Computed values

Compound, Symmetry, System, Functional, WF [eV]
Hf2NiAg3(110) slab, "P4mm, #99", 4.8 Å film, AM05, 4.05
Pd8Au3, -, "slab model of the (100) surface, about 8 Å thick ({510} on the underlying cubic axes), with Ag for the outermost Pd", HSEsol, 4.85
Ti2CoGa(110) slab, "P4/mmm, #123", 3.9 Å film, DFT-LDA, 4.18
BaPdAg2In4(10-10) slab, "R-3m, #166", 6.7 Å film, r2SCAN+SOC, 3.71